DFT results

1. gaseous GeMe2I2, name: diiododimethylgermane: CCSD(T)//ωB97X-D3(BJ) (remark: not checked against measurements; probably a little low, as the bonds to iodine come out too short) VDE (anion) 2.42 eV
2. indium gallium zinc oxide in No. 10, Li_Zn defect, ordered cations, spin moment of 1 μB in the 0 charge state and 0 μB in the -1 charge state: HISS (remark: such values missed their lab check) vertical emission energy for radiative capture of an electron by the defect in charge state 0 1.30 eV, vertical photoionization energy for hole emission from charge state 0 2.74 eV
3. indium monoarsenide in No. 216, Mg_In at the ISF on the (111) plane, in the q = -1 charge state: HSE06 on r2SCAN geometries (VASP) (remark: not checked against measurements; uncertain by about 0.005 eV from the potential step across the fault) dopant segregation energy at the site closest to the fault plane, taken from the side of the polar fault with the lower dopant energy, negative values meaning segregation is favored 0.007 eV, dopant segregation energy at the most favorable site near the fault, taken from the side of the polar fault with the lower dopant energy, negative values meaning segregation is favored -0.006 eV
4. a-Si3N4 with 4.3 NH2/nm² and 4.3 NH/nm², MoOF4 adsorbed on a full inhibitor layer of acetylacetone (enol) (bound by Hacac + NH2* → C5H7O2* + NH3; 3.4 per nm²), A = 1.16 nm² per cell: r2SCAN+rVV10 (remark: one patch of a glass that a learned potential made; the slab has a lower form) d_min(Mo_molecule–O_inhibitor) 2.21 Å, precursor Mo height relative to the top of the undisturbed layer (highest heavy atom) 1.2 Å, q_Bader of the adsorbed molecule -0.14 e